r2SCAN gives a Zn atom (bonded to 4 O; to 3 O without the defect; 2.08 Å from the defect) at an O vacancy (charge +2; the missing O was bonded to 1 In and 3 Zn; nearest metals Zn at 1.9 Å, Zn at 2.1 Å, In at 2.6 Å, Zn at 2.9 Å and Ga at 3.3 Å) in amorphous InGaZnO4 (cooled at 270 K/ps) (remark: such values missed their lab check; a learned potential made the glass; includes a lasting rearrangement of the glass) a ⁶⁷Zn quadrupole coupling C_Q (eQV_zz/h) of 28.4 MHz and an electric field gradient asymmetry parameter of 0.42. HSE06 on r²SCAN geometries gives a Zn atom (bonded to 4 O; 3.76 Å from the defect) (the higher in coupling of 2 such) at an O vacancy (charge 0; the missing O was bonded to 1 In, 1 Ga and 2 Zn; nearest metals Ga at 1.7 Å, Zn at 1.7 Å, Zn at 1.9 Å, In at 2.8 Å and Ga at 3.5 Å) in amorphous InGaZnO_x (In/Ga/Zn molar ratio 1/3/6) (remark: such values missed their lab check; a learned potential made the glass) a ⁶⁷Zn quadrupole coupling C_Q (eQV_zz/h) of 18.4 MHz. HSE06 on r²SCAN geometries gives a Zn atom (neighbours O at 1.92, 1.99 and 2.07 Å; H at 1.61 Å; nearest metal Zn at 2.74 Å; 1.61 Å from the defect) at interstitial H (charge -1; as H on metal; nearest metals Zn at 1.6 Å, Zn at 1.7 Å, In at 3.0 Å, Zn at 3.3 Å and In at 3.4 Å) in amorphous indium zinc oxide with an atomic In:Zn ratio of 2:1 (remark: such values missed their lab check; a learned potential made the glass; usually not the lowest form at this charge) a ⁶⁷Zn quadrupole coupling C_Q (eQV_zz/h) of -23.7 MHz and an electric field gradient asymmetry parameter of 0.50. r²SCAN with semicore states predicts that a Zn atom (bonded to 4 O at 1.92 to 2.10 Å) in amorphous gallium zinc oxide with an atomic Ga:Zn ratio of 1:5 (no defects, quench #2) (remark: such values missed their lab check; a learned potential made the glass) has a ⁶⁷Zn quadrupole coupling C_Q (eQV_zz/h) of 23.9 MHz. LAK on r²SCAN geometries predicts that a Zn atom (bonded to 4 O at 1.93 to 2.11 Å) in amorphous In-Ga-Zn oxide (In:Ga:Zn = 3:1:2) (defect-free, quenched sample 7) (remark: such values missed their lab check; a learned potential made the glass) has a ⁶⁷Zn quadrupole coupling C_Q (eQV_zz/h) of -20.7 MHz. HSE06 on r²SCAN geometries predicts that a Zn atom (bonded to 4 O; to 5 O without the defect; 2.31 Å from the defect) at an O vacancy holding one H (charge +1; as H on metal; the missing O was bonded to 1 In, 1 Ga and 2 Zn; nearest metals Ga at 1.7 Å, Zn at 2.1 Å, Zn at 2.3 Å, In at 2.8 Å and Ga at 3.5 Å) in amorphous InGaZnO_x (In/Ga/Zn molar ratio 1/3/2) (remark: such values missed their lab check; a learned potential made the glass) has a ⁶⁷Zn quadrupole coupling C_Q (eQV_zz/h) of 27.2 MHz. r²SCAN with semicore states predicts that a Zn atom (bonded to 4 O at 1.94 to 2.02 Å) in amorphous InGaZnO_x (In/Ga/Zn molar ratio 2/1/3) (no defects, quench #1) (remark: such values missed their lab check; a learned potential made the glass; the sign means little, as η is near 1) has a ⁶⁷Zn quadrupole coupling C_Q (eQV_zz/h) of -14.4 MHz. HSE06 on r²SCAN geometries predicts that a Zn atom (bonded to 4 O; 2.41 Å from the defect) at an O vacancy (charge +2; the missing O was bonded to 1 In and 3 Zn; nearest metals In at 2.3 Å, Zn at 2.4 Å, Zn at 2.5 Å, Zn at 2.7 Å and Zn at 3.3 Å) in amorphous In-Zn oxide (In:Zn = 1:2) (remark: such values missed their lab check; a learned potential made the glass) has a ⁶⁷Zn quadrupole coupling C_Q (eQV_zz/h) of 16.4 MHz.